Simulation summary

formula	space group	case	functional	remark	base-10 logarithm of the solid solubility of sulfur at 100 °C in atoms per matrix atom	base-10 logarithm of the solid solubility of sulfur at 400 °C in atoms per matrix atom	base-10 logarithm of the solid solubility of sulfur at 800 °C in atoms per matrix atom
niobium trialuminide	I4/mmm	S_i center, P_H2S = P_H2 = 1 bar, solid solution only, compounds not considered	PBEsol on rescaled r2SCAN geometries	not checked against measurements	-51.4	-29.8	-19.7
rhodium silicide	Pnma	S_i center, P_H2S = P_H2 = 1 bar, solid solution only, compounds not considered	RPBE on rescaled r2SCAN geometries	not checked against measurements	-56.5	-32.8	-21.7
ZrSi2	Cmcm	interstitial S, S takes a site of Si and pushes that atom out, under 1 bar each of H2S and H2, if no compound forms	PBEsol on rescaled r2SCAN geometries	not checked against measurements	-45.9	-26.4	-17.2
ruthenium(IV) oxide	P4_2/mnm	S_i center, p(S2) = 1 bar, compound formation neglected	r2SCAN+rVV10 on rescaled r2SCAN geometries	not checked against measurements; run without spin, though r2SCAN would give the crystal moments	-43.6	-26.7	-18.8
tungsten	Pm-3n	vacancy-trapped sulfur, minimum-energy W site, vacancies in thermal equilibrium, H2S and H2 each at 1 bar, with no compound allowed to form	r2SCAN	not checked against measurements	-33.5	-19.4	-12.8